[RPBE on r²SCAN geometries] molybdenum phosphide MoP (space group No. 187), interstitial Fe diffusion: magnetic moment of Fe (at the transition state) = 1.00 μB
[r2SCAN] Ti2AlC (space group P63/mmc), Fe migration by the interstitial mechanism: magnetic moment of Fe (in the lowest state) = 2.27 μB, relaxation volume (in the lowest state) = 8.5 Å³, shortest Fe-Al distance (in the lowest state) = 2.26 Å, shortest Fe-Ti distance (in the lowest state) = 2.62 Å